Calculations on Sn3Mg2GeO6 (Cm) with DFT (PBEsol) (remark: doubtful: the cell and its end members may not have kept one structure) yield an energy relative to the composition-weighted average of MgSn2O3 and MgGe2O3 in their C2/m forms of -1.494 meV/atom.